Computed values

Calculations on the (101) face of CaY$_{4}$Rh$_{5}$ in P4/mmm (10.0 Å film) with LDA (VWN) yield a density of electronic states g(E) within roughly 0.2 eV on either side of the Fermi level of 0.570 states/eV per atom.

With r2SCAN meta-GGA, we obtain for the (0001) face of TiMo$_{4}$ in R$\bar{3}$m (9.1 Å film) a density of electronic states g(E) within roughly 0.2 eV on either side of the Fermi level of 0.740 states/eV per atom.

With r2SCAN meta-GGA, we obtain for the (101) face of Ca$_{3}$La$_{4}$ in I4/mmm (3.7 Å film) (remark: doubtful: the cells may differ in a second way, such as a distortion that only some of them made, so their differences needn't come from the stated change) a density of electronic states g(E) within roughly 0.2 eV on either side of the Fermi level of 1.413 states/eV per atom.

Calculations on the (101) surface of Mo4BSi in P4/mcc (7.4 Å film) with optPBE-vdW yield a density of electronic states g(E) within roughly 0.2 eV on either side of the Fermi level of 0.673 states/eV per atom.

Calculations on the (010) face of TaFeGe in Pnma (3.8 Å film) with r2SCAN meta-GGA yield a density of electronic states g(E) within roughly 0.2 eV on either side of the Fermi level of 0.606 states/eV per atom, a degree of spin polarisation around E$_{F}$ of 3.22 % and a largest atomic spin magnetic moment of 2.456 Bohr magnetons.

With DFT (PBEsol), we obtain for the (0001) face of Ru$_{4}$Rh$_{3}$ in P6$_{3}$/m (8.5 Å film) a density of electronic states g(E) within roughly 0.2 eV on either side of the Fermi level of 1.346 states/eV per atom.

With DFT (PBEsol), we obtain for the (0001) face of Ba$_{4}$Au$_{3}$ in R$\bar{3}$m (9.1 Å film) a density of electronic states g(E) within roughly 0.2 eV on either side of the Fermi level of 1.060 states/eV per atom.

Calculations on the (100) surface of HfMoGe in Pnma (10.4 Å film) with HISS+SOC yield a density of electronic states g(E) within roughly 0.2 eV on either side of the Fermi level of 0.394 states/eV per atom.

Calculations on the (100) face of lanthanum platinum borocarbide in I4/mmm (3.8 Å film) with MVS yield a density of electronic states g(E) within roughly 0.2 eV on either side of the Fermi level of 0.332 states/eV per atom.

With DFT-LDA, we obtain for a sheet of tolbachite (copper(II) chloride) (5 layers) a density of electronic states g(E) within roughly 0.2 eV on either side of the Fermi level of 0.986 states/eV per atom, a degree of spin polarisation around E$_{F}$ of -0.73 % and a largest atomic spin magnetic moment of 0.045 Bohr magnetons.

With r2SCAN meta-GGA, we obtain for TiMoC in R3m a density of electronic states g(E) within roughly 0.2 eV on either side of the Fermi level of 0.704 states/eV per atom and an average band velocity magnitude at E$_{F}$ of 2.583 10⁵ m/s.

Calculations on the (110) surface of Ta2WMo in P4mm (9.0 Å film) with DFT-LDA yield a density of electronic states g(E) within roughly 0.2 eV on either side of the Fermi level of 0.936 states/eV per atom.

With r2SCAN+D3(BJ), we obtain for the (110) face of Mg$_{4}$ZrZn$_{5}$ in P4/mmm (6.8 Å film) (remark: doubtful) a density of electronic states g(E) within roughly 0.2 eV on either side of the Fermi level of 0.499 states/eV per atom.

Calculations on the (110) face of Ag$_{2}$CuIn$_{4}$ in C2/m (8.1 Å film) with BEEF-vdW yield a density of electronic states g(E) within roughly 0.2 eV on either side of the Fermi level of 0.487 states/eV per atom.

With r2SCAN-L, we obtain for BaMn2C2 in I4/mmm a density of electronic states g(E) within roughly 0.2 eV on either side of the Fermi level of 0.547 states/eV per atom, a degree of spin polarisation around E$_{F}$ of -27.84 % and a largest atomic spin magnetic moment of 1.279 Bohr magnetons.

With r2SCAN meta-GGA, we obtain for the (100) face of Ta$_{2}$NbGa$_{2}$ in P4/mbm (13.7 Å film) a density of electronic states g(E) within roughly 0.2 eV on either side of the Fermi level of 0.553 states/eV per atom.

Calculations on Ti$_{2}$MoGe$_{2}$ in P4/mbm with DFT (PBEsol) yield a density of electronic states g(E) within roughly 0.2 eV on either side of the Fermi level of 0.394 states/eV per atom, a G$_{H}$ of 90.95 GPa, a Young's modulus (Voigt–Reuss–Hill average) of 231.9 GPa, an elastic stiffness c11 of 278.9 GPa, an elastic stiffness c12 of 186.7 GPa and an elastic stiffness c13 of 101.1 GPa.

With DFT (PBEsol), we obtain for the (001) face of W$_{2}$Mo$_{8}$Cr in C2/m (13.4 Å film) a density of electronic states g(E) within roughly 0.2 eV on either side of the Fermi level of 0.818 states/eV per atom.

Calculations on Ti$_{4}$AlGeN$_{2}$ in P$\bar{6}$m2 with HSE06 hybrid DFT yield a density of electronic states g(E) within roughly 0.2 eV on either side of the Fermi level of 0.341 states/eV per atom.

Calculations on W$_{2}$RuPt in I4/mmm with rev-vdW-DF2 yield a density of electronic states g(E) within roughly 0.2 eV on either side of the Fermi level of 0.469 states/eV per atom and an average band velocity magnitude at E$_{F}$ of 6.759 10⁵ m/s.

Calculations on Zr$_{4}$NbPd$_{3}$ in P4/mmm with r2SCAN meta-GGA yield a density of electronic states g(E) within roughly 0.2 eV on either side of the Fermi level of 1.076 states/eV per atom.

With DFT (PBEsol), we obtain for the (11$\bar{2}$0) face of Mo$_{2}$GaB in P6$_{3}$/mmc (6.2 Å film) a density of electronic states g(E) within roughly 0.2 eV on either side of the Fermi level of 0.833 states/eV per atom.

Calculations on RhNbSe$_{2}$Te$_{2}$ in Pm with DFT-LDA yield a density of electronic states g(E) within roughly 0.2 eV on either side of the Fermi level of 0.200 states/eV per atom.

With HISS, we obtain for LaRhNiP2 in P4/nmm a density of electronic states g(E) within roughly 0.2 eV on either side of the Fermi level of 0.217 states/eV per atom.

Calculations on the (100) face of GdScSb in P4/nmm (8.6 Å film) with DFT (PBEsol) yield a density of electronic states g(E) within roughly 0.2 eV on either side of the Fermi level of 1.579 states/eV per atom, a degree of spin polarisation around E$_{F}$ of -48.40 % and a largest atomic spin magnetic moment of 6.918 Bohr magnetons.

With DFT (PBEsol), we obtain for the (11$\bar{2}$0) face of CaYS$_{2}$ in P6$_{3}$/mmc (5.8 Å film) a density of electronic states g(E) within roughly 0.2 eV on either side of the Fermi level of 0.540 states/eV per atom.

Calculations on Rh$_{2}$Co$_{3}$ in I4/mmm with WC yield a density of electronic states g(E) within roughly 0.2 eV on either side of the Fermi level of 1.345 states/eV per atom, a degree of spin polarisation around E$_{F}$ of -20.35 % and a largest atomic spin magnetic moment of 1.661 Bohr magnetons.

Calculations on a (001) film of PtCu$_{4}$ (about 7 Å thick, with Co for the outermost Cu) with HSEsol yield a density of electronic states g(E) within roughly 0.2 eV on either side of the Fermi level of 0.268 states/eV per atom, a degree of spin polarisation around E$_{F}$ of -24.45 % and a largest atomic spin magnetic moment of 2.406 Bohr magnetons.

Calculations on the (100) face of rubidium tetrachlorochromate(II) in I4/mmm (12.4 Å film) with DFT (PBEsol) yield a density of electronic states g(E) within roughly 0.2 eV on either side of the Fermi level of 0.102 states/eV per atom, a degree of spin polarisation around E$_{F}$ of 100 % and a largest atomic spin magnetic moment of 3.573 Bohr magnetons.

Calculations on the (001) face of Cu$_{8}$Sn in I4/mmm (5.6 Å film) with r2SCAN meta-GGA yield a density of electronic states g(E) within roughly 0.2 eV on either side of the Fermi level of 0.358 states/eV per atom.

With MS0, we obtain for Mg4Ir2GeSi in P-6m2 a density of electronic states g(E) within roughly 0.2 eV on either side of the Fermi level of 0.257 states/eV per atom.

With r2SCAN+D3(BJ), we obtain for a sheet of PdTaF$_{6}$ in C2/m (2 layers) a density of electronic states g(E) within roughly 0.2 eV on either side of the Fermi level of 0.584 states/eV per atom.